| compound | symmetry | system | experiment | theory | result |
|---|---|---|---|---|---|
| ZrAu6Al | P4/mmm | - | - | r2SCAN | density 15.19 g/cm³; mean distance to the nearest neighbour 2.870 Å; lattice constant a 4.285 Å; lattice constant c 7.740 Å; mean distance from the Au site to its 12 nearest neighbours 2.935 Å |
| Bi2Sn2Ca3Ba | Fmmm | - | - | r2SCAN | density 5.962 g/cm³; mean distance to the nearest neighbour 3.489 Å; lattice constant a 9.201 Å; lattice constant b 10.49 Å; lattice constant c 10.54 Å; mean distance from Ca to its 12 nearest neighbours 3.568 Å |
| Sr2SeTe | R3m | - | - | r2SCAN | density 3.421 g/cm³; mean distance to the nearest neighbour 3.059 Å; lattice constant a 5.055 Å; lattice constant c 25.12 Å; mean distance from the Sr site to its 4 nearest neighbours 3.114 Å |
| MgCd2S3 | P63mc | - | - | r2SCAN | density 3.901 g/cm³; mean distance to the nearest neighbour 2.498 Å; lattice constant a 4.117 Å; lattice constant c 20.02 Å; mean distance from the Mg site to its 4 nearest neighbours 2.474 Å |
| Ga2Ir4Cu3 | P-3m1 | - | - | r2SCAN | density 15.36 g/cm³; mean distance to the nearest neighbour 2.529 Å; lattice constant a 4.201 Å; lattice constant c 7.776 Å; mean distance from the Ga site to its 8 nearest neighbours 2.558 Å |
| PtAg2SrGe | I4mm | - | - | r2SCAN | density 8.915 g/cm³; mean distance to the nearest neighbour 2.644 Å; lattice constant a 4.308 Å; lattice constant c 11.46 Å; mean distance from the Ag site to its 8 nearest neighbours 2.889 Å |
| Heusler InCu2Sc | - | (001) in-plane biaxial strain of -1% | - | r2SCAN | density 7.461 g/cm³; mean distance to the nearest neighbour 2.748 Å; shortest distance from In to its first shell of neighbours 2.748 Å; longest distance from In to its first shell of neighbours 2.748 Å; strain normal to the (001) plane 1.215 % |
| GaIn3B2Sb6 | P3m1 | - | - | r2SCAN | density 5.715 g/cm³; mean distance to the nearest neighbour 2.553 Å; lattice constant a 4.279 Å; lattice constant c 21.37 Å; mean distance from the Sb site to its first shell of neighbours 2.662 Å |
| GaInHf4O2 | P-6m2 | - | - | r2SCAN | density 12.13 g/cm³; mean distance to the nearest neighbour 2.477 Å; lattice constant a 3.095 Å; lattice constant c 15.36 Å; mean distance from the O site to its 6 nearest neighbours 2.319 Å |
| Cu2Mo | I4/mmm | - | - | r2SCAN | density 9.600 g/cm³; mean distance to the nearest neighbour 2.548 Å; lattice constant a 2.622 Å; lattice constant c 11.23 Å; mean distance from the Mo site to its 12 nearest neighbours 2.672 Å |
| zinc-blende MgSe | F-43m | (001) in-plane biaxial strain of +1.5% | unstrained MgSe (rock salt, Fm-3m): density = 4.2 g/cm³ | r2SCAN | density 3.234 g/cm³; mean distance to the nearest neighbour 2.583 Å; shortest distance from Se to its first shell of neighbours 2.583 Å; longest distance from Se to its first shell of neighbours 2.583 Å; strain normal to the (001) plane -2.115 % |
| Al4Ga3Ca | P4/mmm | - | - | r2SCAN | density 3.808 g/cm³; mean distance to the nearest neighbour 2.660 Å; lattice constant a 4.428 Å; lattice constant c 7.944 Å; mean distance from the Ca site to its 16 nearest neighbours 3.383 Å |
| Cu2CaP2 | P-3m1 | - | - | r2SCAN | density 4.405 g/cm³; mean distance to the nearest neighbour 2.433 Å; lattice constant a 3.848 Å; lattice constant c 6.736 Å; mean distance from the Ca site to its 6 nearest neighbours 2.905 Å |
| ScAsO4 | I41/a | - | - | HSE06 | density 4.947 g/cm³; mean distance to the nearest neighbour 1.775 Å; lattice constant a 4.797 Å; lattice constant c 10.73 Å; mean distance from Sc to its 8 nearest neighbours 2.233 Å |
| PbRu | Pm-3m | - | - | r2SCAN | density 14.11 g/cm³; mean distance to the nearest neighbour 2.867 Å; lattice constant a 3.310 Å; mean distance from the Pb site to its 8 nearest neighbours 2.867 Å |
| ScYAl2N4 | P2/m | - | - | r2SCAN | density 4.754 g/cm³; mean distance to the nearest neighbour 2.147 Å; lattice constant a 5.352 Å; lattice constant b 3.123 Å; lattice constant c 5.410 Å; β of the conventional cell 109.6 ° |
| SnLi2Se3 | Imm2 | - | SnLi2Se3 (monoclinic): density = 4.078 g/cm³ (single crystal, calculated from X-ray cell) | HSE06 | density 3.990 g/cm³; mean distance to the nearest neighbour 2.515 Å; lattice constant a 4.104 Å; lattice constant b 12.52 Å; lattice constant c 5.988 Å; mean distance from the Sn site to its 4 nearest neighbours 2.554 Å |
| SnLiP | R-3m | - | - | r2SCAN | density 4.202 g/cm³; mean distance to the nearest neighbour 2.608 Å; lattice constant a 4.087 Å; lattice constant c 25.68 Å; mean distance from the P site to its 7 nearest neighbours 2.627 Å |
| ScPtPd2 | P4/mmm | - | - | r2SCAN | density 11.97 g/cm³; mean distance to the nearest neighbour 2.809 Å; lattice constant a 3.981 Å; lattice constant c 3.963 Å; mean distance from the Sc site to its 12 nearest neighbours 2.811 Å |
| AgCu | P63/mmc | - | AgCu (amorphous): density = 9.75 g/cm³ (metallic glass) | r2SCAN | density 8.636 g/cm³; mean distance to the nearest neighbour 2.495 Å; lattice constant a 3.985 Å; lattice constant c 4.792 Å; mean distance from the Ag site to its 6 nearest neighbours 2.594 Å |
| TlPbKBr6 | P312 | - | - | r2SCAN | density 4.491 g/cm³; mean distance to the nearest neighbour 2.868 Å; lattice constant a 7.530 Å; lattice constant c 7.004 Å; mean distance from the K site to its 6 nearest neighbours 3.322 Å |
| AgCuSr | P-6m2 | - | - | r2SCAN | density 5.887 g/cm³; mean distance to the nearest neighbour 2.843 Å; lattice constant a 4.504 Å; lattice constant c 4.159 Å; mean distance from the Cu site to its 3 nearest neighbours 2.600 Å |
| Ga3In2AgS4Se4 | P2 | - | - | HSE06 | density 4.640 g/cm³; mean distance to the nearest neighbour 2.412 Å; lattice constant a 5.459 Å; lattice constant b 11.82 Å; lattice constant c 5.497 Å; β of the conventional cell 90.26 ° |
| Ga4Ag2Ca | I4/mmm | - | - | r2SCAN | density 6.653 g/cm³; mean distance to the nearest neighbour 2.748 Å; lattice constant a 7.067 Å; lattice constant c 5.344 Å; mean distance from the Ag site to its 10 nearest neighbours 2.850 Å |
| Mo4S3Se3Te2 | P3m1 | - | - | r2SCAN+rVV10 | density 6.535 g/cm³; mean distance to the nearest neighbour 2.512 Å; lattice constant a 3.309 Å; lattice constant c 26.05 Å; mean distance from the Mo site to its first shell of neighbours 2.517 Å |
| Pt3CoSi8 | Pm-3m | - | - | r2SCAN | density 8.010 g/cm³; mean distance to the nearest neighbour 2.371 Å; lattice constant a 5.647 Å; mean distance from Co to its 8 nearest neighbours 2.333 Å; mean distance from Pt to its 8 nearest neighbours 2.485 Å |
| VS | P-6m2 | - | VS (hexagonal, P63/mmc): density = 4.89 g/cm³ (theoretical density) | r2SCAN | density 5.248 g/cm³; mean distance to the nearest neighbour 2.377 Å; lattice constant a 3.143 Å; lattice constant c 3.071 Å; mean distance from the V site to its 6 nearest neighbours 2.377 Å |
| Mg3CdSe4 | Pmm2 | - | - | r2SCAN | density 3.868 g/cm³; mean distance to the nearest neighbour 2.583 Å; lattice constant a 4.244 Å; lattice constant b 8.477 Å; lattice constant c 5.981 Å; mean distance from the Se site to its 4 nearest neighbours 2.595 Å |
| InAuTi | F-43m | (001) in-plane biaxial strain of +3% | - | r2SCAN | density 9.325 g/cm³; mean distance to the nearest neighbour 2.752 Å; shortest distance from Ti to its first shell of neighbours 2.752 Å; longest distance from Ti to its first shell of neighbours 2.752 Å; strain normal to the (001) plane -3.179 % |
| Ga3Y4Ag | P4/mmm | - | - | r2SCAN | density 6.052 g/cm³; mean distance to the nearest neighbour 3.101 Å; lattice constant a 5.049 Å; lattice constant c 7.241 Å; mean distance from the Ag site to its 8 nearest neighbours 3.118 Å |
| AgYF4 | P4/mmm | - | - | HSE06 | density 5.211 g/cm³; mean distance to the nearest neighbour 2.334 Å; lattice constant a 3.827 Å; lattice constant c 5.933 Å; mean distance from the Y site to its 8 nearest neighbours 2.287 Å |
| Pt3AlMo4 | Amm2 | - | - | r2SCAN | density 13.64 g/cm³; mean distance to the nearest neighbour 2.675 Å; lattice constant a 2.733 Å; lattice constant b 8.971 Å; lattice constant c 9.892 Å; mean distance from the Al site to its 12 nearest neighbours 2.785 Å |